DFT results

CaMgP (calcium magnesium phosphide) (#139) / MACE-MPA-0 (machine-learned potential) (remark: without LO-TO splitting) / highest-frequency Γ mode without LO–TO splitting 252 cm^-1
intermetallic Ag₆Cu (#139), Cd-on-Ag substitution (Cd_Ag) (site 1 of 3), 1 of 30 replaced / MACE-MPA-0 (machine-learned potential) / substitution energy -0.21 eV
intermetallic Ta₅NbCd₄ (#65) / PBEsol / formation energy per atom 0.16 eV atom⁻¹
SiTeI (#12) / PET-MAD-S 1.6+D3(BJ) (machine-learned potential) / formation energy per atom -0.35 eV atom⁻¹
cinnabar-type HgSe, Pb-on-Hg substitution (Pb_Hg), 1 of 12 replaced / r2SCAN (remark: doubtful: it includes the strain energy of another functional's geometry) / substitution energy -0.41 eV
Mg₃Sn₅O₈ (magnesium tin oxide) (#99) / r2SCAN+rVV10 / electron effective mass 0.58 m_0
Au2Al (Fm-3m), (110) surface, 17.0 Å film / r2SCAN+SOC / work function Φ 4.68 eV
Mg₂V₂O₇ (magnesium vanadium oxide) (#12), neutral O vacancy (Vac_O) (2-fold site), 33-site supercell / PBEsol / total spin moment m_s of the cell 2 μ_B / largest on-site spin moment 0.486 μ_B
Al₃PAs₂ (#36), (110) slab, 11.9 Å slab / HSE06 / average nearest-neighbor distance ⟨d_NN⟩ 2.370 Å / distance between the top and bottom atomic planes of the slab 10.32 Å / shortest interatomic distance 2.295 Å
W3MoS4Te4, sheet / HISS / electron affinity (EA) 3.63 eV
MgHgTe2 (Pmn21), Cd substituting for Hg, 1 in 8 / HSE06 / substitution energy -0.63 eV
Sn3Si13 (Cm), neutral Si vacancy (site 6 of 13), 48-atom cell / r2SCAN / computed E_LUMO − E_HOMO 0.000 eV
rock-salt HfN (#225) / r2SCAN / N(E) within ~0.4 eV of E_F 0.301 states/eV per atom
intermetallic Sc₃HfPd₄ (#166), (112̄0) slab, 9.3 Å slab / HSE06 / work function Φ 3.48 eV
intermetallic AgCuAu₂Sn₂ (#71), (001) slab, 13.5 Å slab / LDA (VWN) / computed electronic band gap 0.00 eV
Cd₃Zn₂S₂Se₃ (#160), (112̄0) slab, 8.2 Å slab / r2SCAN / ionization potential (IP) 6.10 eV
K₆MnTe₄ (potassium manganese telluride) (#186) / LDA / largest on-site spin moment 4.049 μ_B
Pd₃Se₄ (palladium selenide) (#141) / HSE12s / N(E) within ~0.4 eV of E_F 0.345 states/eV per atom
Sc₆RuTe₂ (scandium ruthenium telluride) (#189) / WC / computed electronic band gap 0.00 eV
Be₃CuS₄ (beryllium copper sulfide) (#215) / LDA / N(E) within ~0.4 eV of E_F 0.511 states/eV per atom
BaTaNO₂ (#74) / PBEsol / electron effective mass 0.31 m_0
intermetallic Mn₃Ir (#221), (111) slab, 4.1 Å slab / HISS / N(E) within ~0.2 eV of E_F 0.403 states/eV per atom / near-E_F spin polarization -30.61 % / largest on-site spin moment 4.026 μ_B
Ta5Nb3C4 (Cm), neutral C vacancy (next to 3 Nb and 3 Ta), 36-atom cell / HISS / N(E) within ~0.4 eV of E_F 0.261 states/eV per atom
WNi2, (110) film, about 11 Å thick ({111} on the underlying cubic axes), with Fe for the outermost Ni / PBEsol / work function Φ 5.26 eV